Calculated properties

formula  space group  case  theory  remark  result
Ba2IrPtS6  Fm-3m  -  BLYP  doubtful  electronic density of states near the Fermi level (within about 0.2 eV) 1.514 states/eV per atom
MoRe2Te6  No. 12  P = 4 GPa  HLE17  -  electronic density of states near the Fermi level (within about 0.2 eV) 0.596 states/eV per atom
NiFe3  No. 194  P = 8 GPa  MS0  -  electronic density of states near the Fermi level (within about 0.2 eV) 1.031 states/eV per atom; spin polarization near the Fermi level -58.23 %; largest local magnetic moment (spin contribution) 2.534 μ_B
Cu7Co  No. 10  at the lattice parameters of AgCu7  PBEsol  -  electronic density of states near the Fermi level (within about 0.2 eV) 0.602 states/eV per atom; spin polarization near the Fermi level -49.09 %; largest local magnetic moment (spin contribution) 1.434 μ_B
InV2FeN  No. 123  -  PBEsol+SOC  -  electronic density of states near the Fermi level (within about 0.2 eV) 0.906 states/eV per atom; largest local magnetic moment (spin contribution) 1.753 μ_B; maximum absolute site-resolved orbital moment m_orb 0.078 μ_B
Pb3PdPt2LaCa2  No. 38  -  HSE06  -  electronic density of states near the Fermi level (within about 0.2 eV) 0.467 states/eV per atom
Co2BeSi  No. 123  -  PBEsol  -  electronic density of states near the Fermi level (within about 0.2 eV) 0.413 states/eV per atom; mean Fermi speed 2.639 10⁵ m/s; polycrystalline shear modulus in the Voigt-Reuss-Hill approximation 129.3 GPa; Young's modulus (Voigt–Reuss–Hill average) 328.2 GPa; C11 352.2 GPa; C12 197.6 GPa
Pb5Pt2  No. 166  -  WC  -  electronic density of states near the Fermi level (within about 0.2 eV) 0.510 states/eV per atom
Ag5Zr  No. 123  -  r2SCAN  -  electronic density of states near the Fermi level (within about 0.2 eV) 0.478 states/eV per atom
AlPtLaO6  No. 149  ε_biax = -3% in the (10-10) plane, all other strains zero  PBEsol  -  electronic density of states near the Fermi level (within about 0.2 eV) 0.832 states/eV per atom; strain energy 24.68 meV per atom; average in-plane stress (σxx + σyy)/2 (tensile > 0) -10.49 GPa
C15 Co2Y  -  -  PBEsol  -  electronic density of states near the Fermi level (within about 0.2 eV) 1.318 states/eV per atom; spin polarization near the Fermi level -42.95 %; largest local magnetic moment (spin contribution) 0.980 μ_B
In3AgAu3Sb2  No. 119  ε_biax = -3% in the (110) plane, all other strains zero  HSE06  -  electronic density of states near the Fermi level (within about 0.2 eV) 0.224 states/eV per atom; strain energy 22.89 meV per atom; average in-plane stress (σxx + σyy)/2 (tensile > 0) -5.541 GPa
InBa  No. 2  -  PBEsol  -  electronic density of states near the Fermi level (within about 0.2 eV) 0.655 states/eV per atom; polycrystalline shear modulus in the Voigt-Reuss-Hill approximation 8.19 GPa; Young's modulus (Voigt–Reuss–Hill average) 21.70 GPa; ν_VRH 0.325; longitudinal wave velocity of the polycrystalline aggregate 2.334 km/s; transverse acoustic velocity vT in polycrystalline form 1.188 km/s
ZnMo2C  No. 166  -  r2SCAN+SOC  -  electronic density of states near the Fermi level (within about 0.2 eV) 0.692 states/eV per atom; mean Fermi speed 3.831 10⁵ m/s
NiPt2Co2  No. 44  -2.25% (001) biaxial strain  TM  -  electronic density of states near the Fermi level (within about 0.2 eV) 1.010 states/eV per atom; spin polarization near the Fermi level -59.78 %; largest local magnetic moment (spin contribution) 1.854 μ_B
BrI  No. 216  -  M11-L  -  electronic density of states near the Fermi level (within about 0.2 eV) 2.967 states/eV per atom; mean Fermi speed 1.755 10⁵ m/s